rhombohedral ScI3 (space group R-3) (evaluated at temperature T = 300 K) was studied in r2SCAN+rVV10, where its median group velocity of heat-carrying phonons along the direction of lowest thermal conductivity equals 1.0 km s⁻¹ and its median lifetime of the phonons responsible for heat conduction along the hardest heat-flow direction equals 16 ps.

Within r²SCAN, stranskiite (CuZn2(AsO4)2) (evaluated at temperature T = 300 K) is found to have a median speed of heat-carrying phonons along the highest-κ direction of 2.1 km s⁻¹ and a median lifetime of the phonons responsible for heat conduction along the easiest heat-flow direction of 10 ps.

orthorhombic BaTbAgTe3 (space group Cmcm) (evaluated at temperature T = 300 K) was studied in r2SCAN+rVV10, where its median group velocity of heat-carrying phonons along the direction of lowest thermal conductivity equals 1.4 km s⁻¹ and its median lifetime of the phonons responsible for heat conduction along the hardest heat-flow direction equals 28 ps.

orthorhombic Pb3O4 (space group Pbam) (evaluated at temperature T = 300 K) was studied in r²SCAN, where its median speed of heat-carrying phonons along the highest-κ direction equals 1.7 km s⁻¹ and its median lifetime of the phonons responsible for heat conduction along the easiest heat-flow direction equals 3.6 ps.

Within r2SCAN+rVV10, monoclinic AuF (space group P2_1/m) (evaluated at temperature T = 300 K) is found to have a median speed of heat-carrying phonons along the highest-κ direction of 2.0 km s⁻¹ and a median lifetime of the phonons responsible for heat conduction along the easiest heat-flow direction of 12 ps.

Within r²SCAN, Ba2UO2(PO4)2 (space group P-1) (at 300 K) is found to have a median speed of heat-carrying phonons along the highest-κ direction of 1.7 km s⁻¹ and a median lifetime of the phonons responsible for heat conduction along the easiest heat-flow direction of 7.4 ps.

monoclinic InCr2F6 (space group C2) (evaluated at temperature T = 300 K) was studied in r2SCAN+U, where its median speed of heat-carrying phonons along the highest-κ direction equals 1.3 km s⁻¹ and its median lifetime of the phonons responsible for heat conduction along the easiest heat-flow direction equals 1.9 ps.

CaZnAsF (space group P4/nmm) (at 300 K) was studied in r²SCAN, where its median group velocity of heat-carrying phonons along the direction of lowest thermal conductivity equals 1.9 km s⁻¹ and its median lifetime of the phonons responsible for heat conduction along the hardest heat-flow direction equals 26 ps.

Within r²SCAN, trigonal SrPtIrO6 (space group P312) (evaluated at temperature T = 300 K) is found to have a median group velocity of heat-carrying phonons along the direction of lowest thermal conductivity of 1.3 km s⁻¹ and a median lifetime of the phonons responsible for heat conduction along the hardest heat-flow direction of 17 ps.

Within r2SCAN+rVV10, CoInTiS3 (space group P21/m) (at 300 K) is found to have a median group velocity of heat-carrying phonons along the direction of lowest thermal conductivity of 1.6 km s⁻¹ and a median lifetime of the phonons responsible for heat conduction along the hardest heat-flow direction of 26 ps.

GdSI (space group Pmmn) (at 300 K) was studied in r2SCAN+rVV10, where its median speed of heat-carrying phonons along the highest-κ direction equals 1.2 km s⁻¹ and its median lifetime of the phonons responsible for heat conduction along the easiest heat-flow direction equals 8.0 ps.

Within r²SCAN, triclinic CuTiO3 (space group P-1) (evaluated at temperature T = 300 K) is found to have a median speed of heat-carrying phonons along the highest-κ direction of 2.8 km s⁻¹ and a median lifetime of the phonons responsible for heat conduction along the easiest heat-flow direction of 13 ps.

Within r2SCAN+rVV10, rhombohedral Ga2ZrI6 (space group R-3) (evaluated at temperature T = 300 K) is found to have a median speed of heat-carrying phonons along the highest-κ direction of 0.86 km s⁻¹ and a median lifetime of the phonons responsible for heat conduction along the easiest heat-flow direction of 5.6 ps.

Within r2SCAN+rVV10, monoclinic Sn2SeS3 (space group Cm) (evaluated at temperature T = 300 K) is found to have a median group velocity of heat-carrying phonons along the direction of lowest thermal conductivity of 1.3 km s⁻¹ and a median lifetime of the phonons responsible for heat conduction along the hardest heat-flow direction of 74 ps.

Within r²SCAN, orthorhombic Cs3AuGe4 (space group Pmmn) (evaluated at temperature T = 300 K) is found to have a median group velocity of heat-carrying phonons along the direction of lowest thermal conductivity of 0.77 km s⁻¹ and a median lifetime of the phonons responsible for heat conduction along the hardest heat-flow direction of 11 ps.

orthorhombic TaNiS5 (space group Cmcm) (evaluated at temperature T = 600 K) was studied in r2SCAN+rVV10, where its median group velocity of heat-carrying phonons along the direction of lowest thermal conductivity equals 1.8 km s⁻¹ and its median lifetime of the phonons responsible for heat conduction along the hardest heat-flow direction equals 36 ps.

Within r2SCAN+rVV10, CoTaTe2 (space group P3m1) (at 600 K) is found to have a median speed of heat-carrying phonons along the highest-κ direction of 1.9 km s⁻¹ and a median lifetime of the phonons responsible for heat conduction along the easiest heat-flow direction of 14 ps.

Within r2SCAN+U, monoclinic Sr6Co5O15 (space group C2) (evaluated at temperature T = 300 K) is found to have a median group velocity of heat-carrying phonons along the direction of lowest thermal conductivity of 1.9 km s⁻¹ and a median lifetime of the phonons responsible for heat conduction along the hardest heat-flow direction of 3.7 ps.

monoclinic Ho2O2(SO4) (space group C2/c) (evaluated at temperature T = 600 K) was studied in r²SCAN, where its median group velocity of heat-carrying phonons along the direction of lowest thermal conductivity equals 1.6 km s⁻¹ and its median lifetime of the phonons responsible for heat conduction along the hardest heat-flow direction equals 3.0 ps.

trigonal AgAsTeO6 (space group P-31c) (evaluated at temperature T = 300 K) was studied in r²SCAN, where its median group velocity of heat-carrying phonons along the direction of lowest thermal conductivity equals 1.5 km s⁻¹ and its median lifetime of the phonons responsible for heat conduction along the hardest heat-flow direction equals 6.6 ps.

rhombohedral VSb3Se8 (space group R-3m) (evaluated at temperature T = 300 K) was studied in r2SCAN+rVV10, where its median speed of heat-carrying phonons along the highest-κ direction equals 1.9 km s⁻¹ and its median lifetime of the phonons responsible for heat conduction along the easiest heat-flow direction equals 21 ps.

monoclinic LiCrW2O8 (space group C2/c) (evaluated at temperature T = 300 K) was studied in r2SCAN+U, where its median group velocity of heat-carrying phonons along the direction of lowest thermal conductivity equals 2.2 km s⁻¹ and its median lifetime of the phonons responsible for heat conduction along the hardest heat-flow direction equals 13 ps.

Within r²SCAN, orthorhombic La4N2S3 (space group Pnnm) (evaluated at temperature T = 600 K) is found to have a median group velocity of heat-carrying phonons along the direction of lowest thermal conductivity of 1.4 km s⁻¹ and a median lifetime of the phonons responsible for heat conduction along the hardest heat-flow direction of 5.1 ps.

matlockite-type GdOCl (evaluated at temperature T = 300 K) was studied in r²SCAN, where its median speed of heat-carrying phonons along the highest-κ direction equals 2.2 km s⁻¹ and its median lifetime of the phonons responsible for heat conduction along the easiest heat-flow direction equals 4.6 ps.

Within r²SCAN, rhombohedral Eu2BN2Br (space group R-3m) (evaluated at temperature T = 300 K) is found to have a median group velocity of heat-carrying phonons along the direction of lowest thermal conductivity of 1.2 km s⁻¹ and a median lifetime of the phonons responsible for heat conduction along the hardest heat-flow direction of 13 ps.

triclinic NaSrP3O9 (space group P-1) (evaluated at temperature T = 300 K) was studied in r²SCAN, where its median group velocity of heat-carrying phonons along the direction of lowest thermal conductivity equals 1.9 km s⁻¹ and its median lifetime of the phonons responsible for heat conduction along the hardest heat-flow direction equals 4.8 ps.

Within r²SCAN, orthorhombic BaTi4O9 (space group Pmmn) (evaluated at temperature T = 300 K) is found to have a median speed of heat-carrying phonons along the highest-κ direction of 2.1 km s⁻¹ and a median lifetime of the phonons responsible for heat conduction along the easiest heat-flow direction of 0.73 ps.

Within r²SCAN, trigonal YCuZnAs2 (space group P3m1) (evaluated at temperature T = 300 K) is found to have a median group velocity of heat-carrying phonons along the direction of lowest thermal conductivity of 1.8 km s⁻¹ and a median lifetime of the phonons responsible for heat conduction along the hardest heat-flow direction of 12 ps.

Within r²SCAN, orthorhombic La2(CN2)NCl (space group Cmmm) (evaluated at temperature T = 300 K) is found to have a median group velocity of heat-carrying phonons along the direction of lowest thermal conductivity of 1.8 km s⁻¹ and a median lifetime of the phonons responsible for heat conduction along the hardest heat-flow direction of 13 ps.

Sr2ZnSbP (space group Cmc21) (at 300 K) was studied in r2SCAN+rVV10, where its median group velocity of heat-carrying phonons along the direction of lowest thermal conductivity equals 1.7 km s⁻¹ and its median lifetime of the phonons responsible for heat conduction along the hardest heat-flow direction equals 21 ps.

Within r2SCAN+rVV10, MnSnSe4 (space group P2/m) (at 300 K) is found to have a median group velocity of heat-carrying phonons along the direction of lowest thermal conductivity of 1.2 km s⁻¹ and a median lifetime of the phonons responsible for heat conduction along the hardest heat-flow direction of 53 ps.

monoclinic PdGeS3 (space group C2/m) (evaluated at temperature T = 300 K) was studied in r2SCAN+rVV10, where its median speed of heat-carrying phonons along the highest-κ direction equals 2.8 km s⁻¹ and its median lifetime of the phonons responsible for heat conduction along the easiest heat-flow direction equals 22 ps.